| Compound | Space group | System | expt. | Method | Result |
|---|---|---|---|---|---|
| Sr₆RhPt | P-31c, trigonal | neutral Pt self-interstitial (Ptᵢ), pure-element reservoirs, 32-atom supercell | - | r2SCAN | E_f -1.53 eV |
| ordered Cd₀.₂Zn₀.₈Se₀.₂Te₀.₈ | R3m, rhombohedral | - | - | PBEsol | volume 27.9 Å^3/atom |
| YAgAl | P-62m, hexagonal | - | - | HSE06 | theoretical bandgap energy 0.00 eV |
| Ti₂NbRh₃(1 1 0) | P4/mmm, tetragonal | film thickness 6.2 Å | - | HSE06 | theoretical bandgap energy 0.00 eV |
| NbW₃S₂Se₆ | Imm2, orthorhombic | neutral W vacancy (V_{W}) (next to 6 Se), 24-atom simulation cell | - | HSE06 | mean density of states in a window of roughly ±0.4 eV centred on E_F 0.304 states/eV per atom |
| ZnTa2O6 | P42/mnm | - | ZnTa2O6 (Pbcn): band gap = 4.36 eV | vdW-DF3-opt2 | theoretical lowest direct bandgap 2.902 eV |
| RaAs₃ | C2/m, monoclinic | La atom occupying a Ra lattice site (La_{Ra}), 1/8 substitution | - | r2SCAN | substitution energy 0.04 eV |
| Nb5WMo4 | P4/mmm | (101) surface, 9.4 Å film | - | r2SCAN | mean NN distance 2.663 Å; geometric slab thickness excluding atomic radii 8.539 Å |